First-principles data

LaIr3Ga4 [P4/mmm] | r2SCAN | reflectance at 450 nm: 52 % | reflectance at 550 nm: 55 % | reflectance at 633 nm: 54 % | reflectance at 650 nm: 53 %
B2Ca3Pt6Si [R-3m] | r2SCAN | reflectance at 450 nm: 44 % | reflectance at 550 nm: 49 % | reflectance at 633 nm: 60 % | reflectance at 650 nm: 60 %
Cu4Dy3Sn4 [Immm] | r2SCAN | reflectance at 450 nm: 49 % | reflectance at 550 nm: 48 % | reflectance at 633 nm: 47 % | reflectance at 650 nm: 49 %
AsSe3Sn4 [I4/mmm] | r²SCAN+rVV10 | reflectance at 450 nm: 67 % | reflectance at 550 nm: 68 % | reflectance at 633 nm: 62 % | reflectance at 650 nm: 62 %
V4ZnAl [P4/mmm] | r2SCAN | reflectance at 450 nm: 57 % | reflectance at 550 nm: 55 % | reflectance at 633 nm: 57 % | reflectance at 650 nm: 57 %
BInTi2Zr [P4/mmm] | r2SCAN | reflectance at 450 nm: 54 % | reflectance at 550 nm: 56 % | reflectance at 633 nm: 50 % | reflectance at 650 nm: 50 %
CaIn4Sn [Cmcm] | r2SCAN | reflectance at 450 nm: 80 % | reflectance at 550 nm: 82 % | reflectance at 633 nm: 83 % | reflectance at 650 nm: 83 %
Ti3ZnGa2 [P4/mmm] | r2SCAN | reflectance at 450 nm: 49 % | reflectance at 550 nm: 48 % | reflectance at 633 nm: 49 % | reflectance at 650 nm: 49 %
MgRhGa [P-62m] | r2SCAN | reflectance at 450 nm: 56 % | reflectance at 550 nm: 65 % | reflectance at 633 nm: 67 % | reflectance at 650 nm: 67 %
In3Zr [I4/mmm] | r2SCAN | reflectance at 450 nm: 61 % | reflectance at 550 nm: 61 % | reflectance at 633 nm: 60 % | reflectance at 650 nm: 60 %
ZrRhGa2 [Cmcm] | r2SCAN | reflectance at 450 nm: 48 % | reflectance at 550 nm: 46 % | reflectance at 633 nm: 52 % | reflectance at 650 nm: 53 %
cubic perovskite CsF3Yb [Pm-3m] | r2SCAN | reflectance at 450 nm: 5 % | reflectance at 550 nm: 10 % | reflectance at 633 nm: 11 % | reflectance at 650 nm: 11 %